Calculated properties

crystal & case & method & remark & quadrupole coupling constant C_Q of ¹¹⁵In [MHz] & asymmetry ηQ of the quadrupole coupling tensor \\
\hline
amorphous form of InGaZnO4 & In atom (bonded to 5 O; to 6 O without the defect; 2.66 Å from the defect) at an O vacancy holding one H (charge -1; as H on metal; the missing O was bonded to 3 In and 1 Ga; nearest metals Ga at 2.0 Å, Ga at 2.2 Å, In at 2.3 Å, In at 2.3 Å and In at 2.9 Å) & r2SCAN & such values missed their lab check, which had only other elements; a learned potential made the glass; metals trap two of the electrons, and in HSE06 such forms are almost never as stable as charge +1; includes a lasting rearrangement of the glass & 247 & 0.12 \\